Simulation summary

β-silicon nitride, Ge on the N site (Ge_N) (site 1 of 2), 1 out of 16 by PBE+D3(BJ) (remark: doubtful) -> net spin magnetic moment per cell 0.333 μ_B, largest local magnetic moment (spin contribution) 0.056 μ_B
LiGaSSe [Pmn2₁], Hg on the Ga site (Hg_Ga), 1 out of 8 by DFT (PBEsol) (remark: doubtful: the moment doesn't fit the electron count, so bands are partly filled on this k-mesh) -> net spin magnetic moment per cell 0.555 μ_B, largest local magnetic moment (spin contribution) 0.081 μ_B
BST50 (BaSrTi₂O₆) [P4mm], neutral Ba vacancy (V_Ba), 40-atom host supercell by DFT (PBE) (remark: doubtful: the moment doesn't fit the electron count, so bands are partly filled on this k-mesh) -> net spin magnetic moment per cell 0.743 μ_B, largest local magnetic moment (spin contribution) 0.050 μ_B
TiNbCo₄ [F4̄3m], Hf on the Nb site (Hf_Nb), 1 out of 4 by DFT (PBEsol) (remark: doubtful) -> net spin magnetic moment per cell 2.918 μ_B, largest local magnetic moment (spin contribution) 0.198 μ_B